| Compound | Symmetry | System | Theory | Remark | Result |
|---|---|---|---|---|---|
| cubic AlP | - | substitutional Rh on the Al site, in the growth that favours it most, with chemical potentials relative to the elements of -1.3 eV for Rh and -1.03 eV for Al | r2SCAN with HSE06 band edges + a polaron self-interaction correction | not checked against measurements | formation energy with Fermi level at valence band top (charge +1) 1.68 eV |
| ordered PbZr0.5Ti0.5O3 | No. 160 | substitutional Ir on the Ti site, in the growth that favours it most, with chemical potentials relative to the elements of 0 eV for Ir and -7.22 eV for Ti | r2SCAN with HSE06 band edges | not checked against measurements | formation energy with Fermi level at valence band top (charge -4) 12.80 eV; formation energy with Fermi level at valence band top (charge -5) 15.25 eV; formation energy with Fermi level in mid gap 0.76 eV |
| Y3Al5O12 garnet | - | substitutional Se on the O site, with the pure elements as reservoirs | HSE06 | an unsure finite-size correction; not checked against measurements | formation energy with Fermi level at valence band top (charge +6) -2.58 eV |
| rutile TiO2 | No. 136 | Mo at an interstitial site, with the pure elements as reservoirs | HSE06 | a lower state may be missing; a hybrid suits this metal reservoir poorly; not checked against measurements | formation energy with Fermi level at valence band top (charge +3) -6.46 eV; formation energy with Fermi level at valence band top (charge +2) -3.67 eV; formation energy with Fermi level at valence band top (charge +1) -0.69 eV; formation energy with Fermi level at valence band top (charge 0) 2.38 eV |